First-principles data

According to r2SCAN+rVV10, Pb(111) on GeO2(0001) (quartz structure) has an interfacial separation of 3.28 Å.
According to r2SCAN+rVV10 with HSE06 band edges, the MgMoN2(0001)/OsP2(010) heterojunction, coincidence cell 2 has a valence-band edge of MgMoN2 above that of OsP2 of 0.954 eV and a conduction-band edge of MgMoN2 above that of OsP2 of 0.856 eV.
At the r2SCAN+rVV10 level, SrMg(110) covered by hexagonal NbN(10-10) shows an interfacial work of separation of 1.97 J m-2, a d_min (film–substrate) of 2.09 Å and a contact potential difference Φ(NbN) − Φ(SrMg) of 2.72 eV.
According to r2SCAN+rVV10, c-BN(110) covered by Hf(10-10) (remark: this method failed a lab check: work of separation) has an interfacial work of separation of 2.62 J m-2.
According to r2SCAN+rVV10, TaRuSb(110) covered by CoSi2(110) (remark: this method failed a lab check: work of separation) has an interfacial work of separation of 3.31 J m-2.
According to r2SCAN+rVV10 with HSE06 band edges, the SrTiO3(100)/CuBSe2(101) heterojunction has a valence-band edge of SrTiO3 above that of CuBSe2 of -2.41 eV and a conduction-band edge of SrTiO3 above that of CuBSe2 of -1.42 eV.
According to r2SCAN+rVV10, Pa2S6V [C2/m, #12] has a net magnetization of 0.00 μB per atom.
According to r2SCAN+rVV10 with HSE06 band edges, the hexagonal CdSe(0001)B/GaSb(111)A heterojunction has a valence-band edge of CdSe above that of GaSb of -1.62 eV and a conduction-band edge of CdSe above that of GaSb of -0.781 eV.
According to r2SCAN+rVV10, ZrRh3(110) covered by Co2FeGa(110) has an interfacial work of separation of 4.29 J m-2, a d_min (film–substrate) of 2.48 Å and a contact potential difference Φ(Co2FeGa) − Φ(ZrRh3) of 0.266 eV.
According to r2SCAN+rVV10, Au(100) covered by Co2AlSi2(01-11), coincidence cell 3 has an interfacial work of separation of 2.60 J m-2, a d_min (film–substrate) of 2.36 Å and a contact potential difference Φ(Co2AlSi2) − Φ(Au) of -0.446 eV.
According to r2SCAN meta-GGA, Cu2In5Sc4 [P2/m, #10] has a modulus of rigidity (G) of 44 GPa and an E-modulus of 112 GPa.
According to r2SCAN+rVV10 with HSE06 band edges, Im-3m V(100) on P-4m2 HgCdTe2(001) [zincblende (100)] (remark: this method failed a lab check: a barrier's change between two metals on one substrate) has a φ_Bn of -0.114 eV and a φ_Bp of 0.547 eV.
According to r2SCAN+rVV10, CuAl2(110) covered by TaNi3(001) has an interfacial work of separation of 4.14 J m-2, a d_min (film–substrate) of 2.34 Å and a contact potential difference Φ(TaNi3) − Φ(CuAl2) of 0.463 eV.
At the r2SCAN+rVV10 level, La2O2Te(101) covered by hexagonal CdS(10-10) shows an interfacial work of separation of 0.905 J m-2, a d_min (film–substrate) of 2.23 Å and an interface dipole barrier of 2.38 eV.
According to r2SCAN meta-GGA, HfSb [P213] has a computed band gap of 0.00 eV.
At the r2SCAN+rVV10 level, P63/m PrBr3(11-20) on I-4 BAsO4(100) shows an interfacial work of separation of 0.215 J m-2, a d_min (film–substrate) of 2.84 Å and an interface dipole barrier of 0.168 eV.
According to r2SCAN+rVV10, ZnSe(110) covered by PtSb(10-10) has a d_min (film–substrate) of 2.74 Å and an interface dipole barrier of -0.424 eV.
At the r2SCAN+rVV10 level, Ca3PN(110) covered by CaZnF4(101) shows an interfacial work of separation of 1.60 J m-2, a d_min (film–substrate) of 2.16 Å and an interface dipole barrier of 0.740 eV.
According to r2SCAN+rVV10, Ti3C2Cl2/WSSe monolayer (S side down) has an unrelaxed separation energy per unit area of 0.290 J m-2, an interfacial spacing of 3.26 Å, a work function Φ of the contact of 4.54 eV and a ΔE_vac on adding the sheet of -0.586 eV.
At the r2SCAN+rVV10 with HSE06 band edges level, the ZrSe3(001)/c-BN(100) heterojunction shows a valence-band edge of ZrSe3 above that of BN of 0.889 eV and a conduction-band edge of ZrSe3 above that of BN of -3.96 eV.
According to r2SCAN+rVV10, LaSn3(110) covered by Pt(111), coincidence cell 2 has an interfacial work of separation of 3.01 J m-2, a d_min (film–substrate) of 2.66 Å and a contact potential difference Φ(Pt) − Φ(LaSn3) of 2.54 eV.
According to r2SCAN+rVV10, LiPd(0001) covered by Sn(110), coincidence cell 3 has an interfacial work of separation of 2.19 J m-2, a d_min (film–substrate) of 2.57 Å and a contact potential difference Φ(Sn) − Φ(LiPd) of -0.647 eV.
According to r2SCAN+rVV10 with HSE06 band edges, Au(100)/TiS3 monolayer (remark: this method failed a lab check: a barrier's change between two contacts, against spectra) has a φ_Bn of 0.258 eV and a φ_Bp of 0.857 eV.
According to r2SCAN with HSE06 band edges, the Si(001)/V interface has a φ_Bn of 0.442 eV and a φ_Bp of 0.677 eV. When V on Si is measured, the Schottky barrier for electrons is 0.67 eV (single crystal, (111) face, 1-2 Å V deposited at room temperature on cleaved (2x1) surface, Si 2p core-level photoemission).
According to r2SCAN+rVV10, GaSb(110) covered by CoSi(110) (remark: this method failed a lab check: work of separation) has an interfacial work of separation of 1.45 J m-2.
According to r2SCAN+rVV10 with HSE06 band edges, the cubic CdSe(110)/La2Zr2O7(110) heterojunction has a valence-band edge of CdSe above that of La2Zr2O7 of 1.38 eV and a conduction-band edge of CdSe above that of La2Zr2O7 of -2.78 eV.
At the r2SCAN+rVV10 with HSE06 band edges level, WTeSe on PtTe2 (remark: this method failed a lab check: barrier for holes) shows a valence-band edge of PtTe2 above that of WTeSe of 0.797 eV.
At the r2SCAN+rVV10 level, Cu(111) covered by Hf2S(0001) shows an interfacial work of separation of 3.95 J m-2, a d_min (film–substrate) of 2.52 Å and a contact potential difference Φ(Hf2S) − Φ(Cu) of -0.417 eV.
At the r2SCAN+rVV10 level, Fe3Al(110) covered by CuAl(001) shows an interfacial work of separation of 3.23 J m-2, a d_min (film–substrate) of 2.42 Å and a contact potential difference Φ(CuAl) − Φ(Fe3Al) of -0.380 eV.
According to r2SCAN+rVV10, P63mc AlN(11-20) on Pbcn Rh2O3(100) has an interfacial work of separation of 3.74 J m-2, a d_min (film–substrate) of 1.85 Å and an interface dipole barrier of -0.0919 eV.
At the r2SCAN+rVV10 with HSE06 band edges level, a vertical WSi2N4/MoTeSe heterostructure of monolayers (remark: this method failed a lab check: barrier for holes) shows a valence-band edge of MoTeSe above that of WSi2N4 of -0.0536 eV.
At the r2SCAN+rVV10 with HSE06 band edges level, a Ta5N6(0001)/AlSb(111)B Schottky contact (remark: this method failed a lab check: a barrier's change between two metals on one substrate) shows a φ_Bn of 0.375 eV and a φ_Bp of 1.18 eV.